Q: What does ωB97M-V//ωB97X-D3(BJ) give for gaseous ZnMe(OSiMe3) (name: methyl(trimethylsiloxo)zinc) (remark: not checked against measurements)?
A: The ionisation energy (vertical) is 9.58 eV and the adiabatic ionization energy is 8.75 eV.

Task: estimate the PBE0-D3(BJ)/SMD//B3LYP-D4 with no outer waters and a literature proton hydration energy result for the aqueous equilibrium C2H5O7P2³⁻ ⇌ C2H4O7P2⁴⁻ + H⁺ (ligand, in any protonation state: 1-hydroxyethane-1,1-diphosphonate) (remark: the same calculation in ωB97M-V/SMD missed its lab check; the method's mean absolute error on like measurements is 3.8 log units).
Answer: pKa (25 °C) 22.7

Q: What does PBE0-D3(BJ)//ωB97X-D3(BJ) give for the post-reactive complex for NbF<sub>5</sub> + SiHCl<sub>3</sub> → Nb(SiCl<sub>3</sub>)F<sub>4</sub> + HF (silylation, gas phase) (singlet) (remark: not checked against measurements)?
A: The enthalpy at 298 K with respect to the infinitely separated reactants is 112.8 kJ mol⁻¹.

Q: What does r2SCAN+rVV10 give for one zirconium atom on an unsupported 1T-phase PtSe<sub>2</sub> monolayer with one selenium vacancy on the upper side (where it lands from above)?
A: The net Bader charge of Zr is 1.75 e, the Hirshfeld spin population of Zr, N↑ − N↓ is 0.00 μB, the total spin moment M<sub>tot</sub> is 0 μB and the r<sub>min</sub>(Zr–Pt) is 2.51 Å.

Task: estimate the HSE06 ΔSCF on r2SCAN geometries result for an O atom (neighbours Ga at 1.89 Å (which has 4 O), Ga at 1.89 Å (4 O), In at 2.27 Å (5 O), In at 2.47 Å (6 O)) in amorphous In-Ga oxide (In:Ga = 2:1) (defect-free, quenched sample 1) (remark: not checked against measurements; a learned potential made the glass).
Answer: O 1s core-level binding energy shift relative to the O average in the defect-free film 1.05 eV

Q: What does DD-PBE0 on HSE06 geometries give for a Ge dopant on a Si site adjacent to a H interstitial (Ge<sub>Si</sub>–H<sub>i</sub>) in alpha-quartz silica (charge 0, spin 1/2, about C1 symmetry, nucleus: O with 2 Si at 1.61 to 1.62 Å, 2.79 Å from the atom with the most spin) (remark: this charge is never the stable one)?
A: The ¹⁷O A<sub>iso</sub> is -66.8 MHz, the A<sub>dip</sub>(¹⁷O) (A∥ = A<sub>iso</sub> + 2A_dip) is -9.04 MHz, the ¹⁷O quadrupole coupling constant is -5.60 MHz and the atomic spin population (Voronoi partitioning) is 0.083 electrons.

Task: estimate the B2GP-PLYP-D3(BJ)//ωB97X-D3(BJ) result for the gas-phase ion-pair formation e⁻ + In(MeCp) → In⁺ + MeCp⁻ + e⁻ (remark: not checked against measurements).
Answer: thermodynamic energy threshold E<sub>thr</sub> at 0 K 7.30 eV

Task: estimate the ωB97X-D3(BJ) result for gaseous SiCl(OH)⁻ (doublet, anion of: chloro(hydroxo)silicon).
Answer: Hirshfeld charge on Si -0.32 e, Hirshfeld charge on Cl -0.40 e, charge on the hydroxy group from Hirshfeld population analysis -0.28 e, Hirshfeld spin on Si 0.84, Hirshfeld spin on Cl 0.07 and spin population (Hirshfeld) of the hydroxido ligand 0.09

Task: estimate the HSE06 on r2SCAN geometries result for an O atom (bonded to 1 In and 3 Zn; 3.43 Å from the defect) at interstitial H (charge -1; as a hydroxyl; nearest metals Ga at 2.3 Å, Zn at 2.4 Å, Zn at 2.5 Å, Zn at 2.5 Å and In at 3.1 Å) in amorphous InGaZnO_x (In/Ga/Zn molar ratio 1/1/2) (remark: such values missed their lab check; a learned potential made the glass; it may ionize in a larger cell; metals trap two of the electrons, and in HSE06 such forms are almost never as stable as charge +1).
Answer: NQCC C_Q for ¹⁷O -2.14 MHz

Q: What does LC-ωPBE-D3(BJ)/SMD//B3LYP-D4 give for the aqueous hydrolysis of the germanium model compound Ge(GeH<sub>3</sub>)F<sub>2</sub>-GeH<sub>3</sub> at the Ge-Ge bond (3 further explicit waters, in pure water, direct path with no adduct) (remark: this method missed its lab check; in ωB97M-V/SMD it lies below a neighboring minimum, so is no barrier from that side)?
A: The relative Gibbs energy of TS2 (hydrogen transfer, 25 °C, separated reactants as zero) is 137.1 kJ mol⁻¹.

Q: What does HISS give for the N_O defect in amorphous InGaZnO<sub>4</sub> with a low mass density of 5.53 g cm⁻³ (at an O site originally bonded to Ga at 1.86 Å, Zn at 1.96 Å, In at 2.11 Å, Fermi level at the conduction band minimum, against ½N2 and ½O2) (remark: a learned potential made the glass; not checked against measurements, and a related check on crystals missed; a single hole may be bound too weakly; one site in one model)?
A: The E<sub>f</sub> (q = 0) is 4.50 eV.

Q: What does harmonic transition-state theory on rev-vdW-DF2 give for the reaction CH3CH2CH2N(CH3)CH3* → CH3CHCH2N(CH3)CH3* + H* on Ni/Si-terminated NiSi(111) (remark: this method missed its lab check on barriers)?
A: The 200 °C forward rate constant, log10(k/s⁻¹) is 0.4, the 300 °C forward rate constant, log10(k/s⁻¹) is 2.5, the 400 °C forward rate constant, log10(k/s⁻¹) is 3.9, the log10 of the reverse rate coefficient in s⁻¹ per surface site at 300 °C, for unit coverages of the reacting species is -2.3 and the log10 of the reaction probability per gas-surface collision at 300 °C is -3.8.

Q: What does HSE06-D3(BJ)//r2SCAN+rVV10 give for the reaction N-H* + MoO2Cl2 → N-MoO2Cl* + HCl at a full inhibitor layer of phenol (bound by phenol → C6H5O* + H*; 1.7 per nm²), less one molecule per cell, on amorphous Si<sub>3</sub>N<sub>4</sub> with surface densities of 4.3 NH<sub>2</sub> and 4.3 NH per nm² (1.16 nm² cell) (remark: not checked against measurements; its edge-sharing tetrahedra may be unusually reactive; one patch of a glass that a learned potential made; the slab has a lower form)?
A: The TS energy relative to separated reactants is -0.77 eV, the ΔE‡ (from the adsorbed state) is 0.94 eV and the overall energy change of reaction from isolated reactants to isolated products is -0.54 eV.

Task: estimate the ωB97M-V with measured sublimation enthalpies and rev-vdW-DF2's formation energy of the solid result for the reaction Ru(Me-amd)2(CO)2(g) + 6 AlH3(N(CH3)3)(g) → RuAl6(s) + 6 N(CH3)3(g) + 2 CH3CHNCH3(g) + CH3NCH2(g) + 2 CO(g) + 7 H2(g) + NH3(g) (Me-amd: N,N'-dimethylacetamidinate) (remark: this method missed its lab check).
Answer: ΔH(298 K) of reaction -0.14 eV

Task: estimate the ωB97M-V//ωB97X-D3(BJ) result for gaseous RuO2F2 (name: difluorodioxoruthenium).
Answer: ΔE for cation relaxation from the neutral equilibrium structure -0.35 eV and ΔE for anion relaxation from the neutral equilibrium structure -0.47 eV

Q: What does PBEsol on rescaled r2SCAN geometries give for an extra O atom in amorphous W36Si14N50 (in one cell, at the most stable site, with nearby atoms Si 1.63, W 2.02, W 2.21 Å away, without zero-point energy) (remark: not checked against measurements; a learned potential made the glass)?
A: The E<sub>sol</sub> (most stable site, per atom, vs. triplet O<sub>2</sub> gas) is -4.11 eV.

Task: estimate the rev-vdW-DF2 result for H<sub>2</sub>S on the W-ended clean WC(0001) slab (coverage 1.14 per nm², reacted: split into S (on W) and 2 × H (on W), 2 S-H bonds opened) (remark: the same calculation in r2SCAN+rVV10 missed its lab check; other products may be lower).
Answer: reactive chemisorption energy, gas-phase reference (negative = exothermic) -5.18 eV

Q: What does detailed balance with unit sticking on r2SCAN+rVV10//rev-vdW-DF2 give for the Si<sub>2</sub>H<sub>6</sub> adsorbate on Mo(111) (remark: the same calculation in rev-vdW-DF2 missed its lab check on binding energies; some starts fell apart, so it may be short-lived)?
A: The log10 of the rate constant for desorption in s⁻¹ at 200 °C is -7.7, the log10 of the rate constant for desorption in s⁻¹ at 300 °C is -3.4 and the log10 of the rate constant for desorption in s⁻¹ at 400 °C is -0.4.

Task: estimate the PBEsol result for anatase TiO2 with 7 Ge for Ti in 8 formula units (one quasi-random cell, stress-free, space group P-42m, the ideal anatase cell's axes a ≤ b, single domain at 0 K and fixed strain) (remark: the same calculation in r2SCAN+rVV10 missed its lab check).
Answer: effective k value along b over ±1 MV/cm 14.9, induced polarization ΔP along b at E = 1 MV/cm 1.23 μC/cm2 and stored energy density at 1 MV/cm along the b axis 0.62 J/cm³

Q: What does DD-RSH-CAM give for a Mg dopant on an Y site (Mg<sub>Y</sub>) in rhombohedral yttrium oxyfluoride (R-3m) (remark: a further charge may be stable; this method missed its lab check)?
A: The lowest thermodynamically stable charge state is -1 e.

Task: estimate the PBEsol result for polar orthorhombic ZrO<sub>2</sub> (space group 29) with a cation-site Ce fraction of 25% (stress-free, one quasi-random Zr24Ce8O64 cell, single domain, axis 1 the long one and 3 along the polarization as counted from fluorite) (remark: not checked against measurements; the polar phase is strongly distorted).
Answer: piezo coefficient d31 10.1 pm/V, piezo coefficient d32 -1.7 pm/V, piezo coefficient d15 4.9 pm/V and piezo coefficient d24 17.0 pm/V

Q: What does r2SCAN+rVV10 give for the reaction P-O + NH3 → P-NH2 + H-O of one molecule with one P-O bond in borophosphosilicate glass with three B and two P to 14 Si (modelled as Si28B6P4O75) (at one 1.57 Å bond picked as typical, with the attacked P bonded to 4 O, and the leaving O to 1 P and 1 Si at an angle of 138° to the bond) (remark: this method missed its lab check on reaction energies; the glass is a bond-switching model)?
A: The E(product) − E(empty glass) − E(free molecule) is 0.28 eV.

Q: What does PBEsol give for yttrium-doped Hf<sub>0.25</sub>Zr<sub>0.75</sub>O<sub>2</sub> in the polar Pca2_1 phase, Y on 12.5% of cation sites with compensating V_O on 3.12% of O sites (stress-free, one quasi-random Zr21Hf7Y4O62 cell, single domain, axis 1 the long one and 3 along the polarization as counted from fluorite) (remark: not checked against measurements; a more distorted form of the stress-free polar phase is lower)?
A: The C44 is 59 GPa, the C55 is 60 GPa and the C66 is 94 GPa.

Q: What does PBEsol ΔSCF on r2SCAN+rVV10 geometries give for a Si atom (in H5Si2; bonded to 2 H and Si, and to O of the surface) of reacted Si2H6 (split into H5Si2 (on O) and H (on Al)) on bare α-Al2O3(0001) (coverage 0.73 per nm²) (remark: its lab check passed, but had no case like this; other products may be lower)?
A: The binding energy E<sub>b</sub> of the silicon 2p3/2 level with respect to the vacuum level of the surface without adsorbates (calibrated to one measured line) is 106.89 eV.